Calculated properties

Crystal, Symmetry, Case, Functional, Remark, E_surf [J/m²]
Mo2IrCo(110) slab, P4/mmm, film thickness 7.6 Å, HISS, doubtful: it includes the strain energy of another functional's geometry, 3.57
Ni3B (trinickel boride), Cmcm, "(100) surface plane, film thickness 5.4 Å", DFT-PBEsol, -, 2.92
Sr3Pt4Ge2(110) slab, C2/m, film thickness 7.9 Å, DFT-HSE06, doubtful: it includes the strain energy of another functional's geometry, 0.90
Y2NiF8, C2/m, "(110) surface, 11.0 Å film", DFT (LDA), doubtful: it includes the strain energy of another functional's geometry, 1.25
YAg8(100) slab, I4/mmm, film thickness 8.8 Å, DFT-PBEsol, -, 1.10
Sc2FeSi2(010) slab, C2/m, film thickness 5.9 Å, DFT-PBEsol, -, 2.25
Ag3CuAl2, P4mm, "(110) surface, 8.6 Å film", PET-OMAD-S (machine-learned potential), -, 1.14
Zr4CoPt(101) slab, P4/mcc, film thickness 6.2 Å, PET-OMat-S (machine-learned potential), -, 1.64
Ti4Fe(100) slab, I4/m, film thickness 10.6 Å, vdW-DF-cx, doubtful: it includes the strain energy of another functional's geometry, 2.53
Nb2IrSi2(100) slab, P4/mbm, film thickness 9.2 Å, optB88-vdW, doubtful: it includes the strain energy of another functional's geometry, 2.37
Mg2TaN3(110) slab, C2/c, film thickness 14.9 Å, HSEsol, doubtful: it includes the strain energy of another functional's geometry, 1.61
FePt2(10-10) slab, P-62m, film thickness 19.1 Å, DFT-r2SCAN, -, 1.89